Simulation summary

DFT-PBEsol run on cubic BaPb3Se4 in Pm-3m, cubic (remark: doubtful) finished: maximum phonon frequency at Γ (simulation cell) = 172.0 cm⁻¹
DFT-PBEsol run on Na3LiO2 in Pn-3m finished: maximum phonon frequency at Γ (simulation cell) = 400.4 cm⁻¹
PBE+D3(BJ) run on tetragonal InSn3 in I4/mmm, tetragonal finished: maximum phonon frequency at Γ (simulation cell) = 111.1 cm⁻¹
DFT-PBEsol run on zinc-blende aluminum arsenide finished: maximum phonon frequency at Γ (simulation cell) = 354.2 cm⁻¹
MEAM (force field) run on hexagonal Li7Mg in P-6m2, hexagonal finished: maximum phonon frequency at Γ (simulation cell) = 259.7 cm⁻¹, mixing energy relative to Mg and Li in the P63/mmc structure = -5.138 meV per atom
DFT-PBEsol run on c-boron arsenide finished: maximum phonon frequency at Γ (simulation cell) = 731.2 cm⁻¹
DFT-PBEsol run on tetragonal SrMgO2 in P4/mmm, tetragonal finished: maximum phonon frequency at Γ (simulation cell) = 481.6 cm⁻¹
DFT-PBEsol run on Cu3Au-type PdCu3 finished: maximum phonon frequency at Γ (simulation cell) = 263.3 cm⁻¹, Poisson's ratio (Hill) = 0.350, polycrystalline longitudinal sound velocity = 5.028 km/s, aggregate shear-wave velocity V_S = 2.414 km/s, Θ_D (elastic) = 350.8 K [observed: PdCu3 (Fm-3m): Debye temperature = 323 K (calorimetric, disordered)]